- LaAgO in P4/nmm: HISS+SOC calculated energy band gap 0.00 eV
- Ir2Rh7 in P-31m, Pt substituting for Ir, 1-in-6 replacement: PET-OMat-S (machine-learned potential) energy of substitution 0.03 eV